According to r²SCAN+SOC, V2Hf3C3N2 (I4/mmm) has a DOS within ~0.2 eV of EF of 0.467 states/eV per atom.
According to DFT (r2SCAN), δ′-dititanium nitride (+2.4% uniaxial strain along [001]) has a mean strain normal to the load axis of -0.387 %.
According to hybrid DFT (HSE06), ScY3O6 (R3) has an electron effective mass of 0.61 m_e.
According to DFT-PBEsol, ZnHg5Se5Te (P3) (+3% biaxial strain in the (0001) plane, other dimensions held) has a computed band gap of 0.00 eV.
According to MACE-MPA-0 (machine-learned potential), TiErSi (P4/nmm) (+1.6% biaxial strain in the (110) plane) has a mean atomic volume of 20.3 A^3/atom.
At the r²SCAN+D3(BJ) level, C6H6Se4 (P2_1) (remark: doubtful) shows a directionally averaged hole effective mass (harmonic mean) of 1.777 m_e.
At the r²SCAN+rVV10 level, potassium hexachlorotantalate(IV) (Fm-3m) (+1% biaxial strain in the (110) plane) shows a DOS within ~0.2 eV of EF of 1.002 states/eV per atom.
According to hybrid DFT (HSE06), MnPd8 (I4/mmm) (no spin) has a mean atomic volume of 14.6 A^3/atom.
At the DFT (r2SCAN) level, Ti2NiFeO6 (R3) shows an energy at which optical absorption first reaches 10 per micrometre of 2.696 eV, a 589 nm reflectivity of 18.28 %, an optical constant n at 589 nm of 2.491, a k (589 nm) of 0.080, an optical constant n at 193 nm of 2.102 and a k (193 nm) of 1.460.
At the rVV10 level, C4H8N10O8 (P-1) shows an E_f of -0.14 eV atom⁻¹.
According to DFT (LDA), Sn2Pb2AsSb3 (C2/m) has a DOS within ~0.2 eV of EF of 0.612 states/eV per atom.
At the DFT (r2SCAN) level, AlMg3Pd4 (P4/mmm) (P4/mmm order with 50% unlike pairs) shows a crystal density of 7.157 g/cm³ and an average distance from each atom to its closest neighbor of 2.685 angstrom.